Formula	Space group	Functional	Remark	ΔE_mix vs. Cmmm Mn2AlB2 and Cmmm Cr2AlB2 [meV atom⁻¹]
Mn3CrAl2B4	Cm	optB88-vdW+SOC	doubtful: it includes the strain energy of another functional's geometry	-2.73
MnCrAlB2	C2/m, No. 12	optB88-vdW+SOC	doubtful: it includes the strain energy of another functional's geometry	-12.77